{"compound": "Ba3W2O9", "space_group": "R-3c", "system": "Na substituting for Ba, 1 in 6", "method": "GGA-PBEsol", "cell spin magnetic moment [Bohr magnetons]": 1, "largest on-site spin moment [Bohr magnetons]": 0.199}
{"compound": "Bi2SeO6", "space_group": "Ccce", "system": "(110) surface, 10.7 Å film", "method": "SCAN+rVV10", "ionization potential (IP) [eV]": 6.95}